| Compound | Space group | Case | Method | Magnetic moment on the Cl atom [μ_B] |
|---|---|---|---|---|
| Co | Fm-3m | adsorbed atomic Cl on the (111) surface, unreconstructed, with the B step (close-packed, with a triangular microfacet), on the vicinal (332) surface with terraces 11.3 Å wide, one Cl per 7.3 Å of step, with Cl in the terrace's middle, in an fcc hollow, bonded to 3 Co of the terrace | RPBE on rescaled PBEsol geometries | 0.1 |